First-principles data

Compound	Case	Theory	Minimum Zn–N interatomic distance in charge state +1 [angstrom]	off-centre displacement of the Zn atom at charge +1 [angstrom]
alpha-GaN	Zn on the Ga site	DD-RSH-CAM	1.93	0.17